Task: estimate the DFT-r2SCAN result for ZnPtCa2 (P4/mmm).
Answer: quadrupole coupling size (Zn) 4.64 MHz and highest NQR line (Zn) 1.39 MHz

Task: estimate the DFT-r2SCAN result for GaNi2Ti2 (Immm).
Answer: quadrupole coupling size (Ni) 19.2 MHz, highest NQR line (Ni) 11.0 MHz, field gradient Vzz (Ga) 8.45 ×10²¹ V/m², field gradient's asymmetry (Ga) 0.51, quadrupole coupling size (Ga) 34.9 MHz and highest NQR line (Ga) 18.2 MHz

Q: What does r2SCAN+rVV10 give for C2H5N3OS (P21/c)?
A: The quadrupole coupling size (S) is 37.5 MHz and the highest NQR line (S) is 19.3 MHz.

Task: estimate the DFT-r2SCAN result for PdNiY2 (Pmn21).
Answer: quadrupole coupling size (Pd) 116 MHz and highest NQR line (Pd) 33.4 MHz

Task: estimate the DFT-r2SCAN result for ZrHfMg14 (Pm).
Answer: quadrupole coupling size (Zr) 8.37 MHz and highest NQR line (Zr) 2.22 MHz

Task: estimate the DFT-r2SCAN result for Al3MgLa2 (R-3m).
Answer: quadrupole coupling size (Mg) 0.337 MHz, highest NQR line (Mg) 0.101 MHz, field gradient Vzz (Al) 1.72 ×10²¹ V/m², field gradient's asymmetry (Al) 0.60, quadrupole coupling size (Al) 6.09 MHz and highest NQR line (Al) 1.72 MHz

Q: What does DFT-r2SCAN give for Al2Pd4TiHf (P-6m2)?
A: The quadrupole coupling size (Ti) is 29.4 MHz, the highest NQR line (Ti) is 6.30 MHz, the field gradient Vzz (Al) is 4.13 ×10²¹ V/m², the field gradient's asymmetry (Al) is 0.00, the quadrupole coupling size (Al) is 14.6 MHz and the highest NQR line (Al) is 4.39 MHz.

Q: What does DFT-r2SCAN give for Al5Cu4La2 (Fmmm)?
A: The quadrupole coupling size (Cu) is 12.0 MHz and the highest NQR line (Cu) is 6.63 MHz.